Calculated properties

- Re diffusion along the Rh(111)/Al-terminated α-Al₂O₃(0001) coincidence interface, 3:1 coincidence cell, rotation angle 30°, Al₂O₃ strained by -2.2% and -2.2%: RPBE (remark: the same calculation in r2SCAN missed its lab check; an idealized interface; not relaxed in its magnetic state; the cell's two interfaces act on each other across the thin layer) segregation energy from its most stable site in bulk Rh (negative if bound) -0.25 eV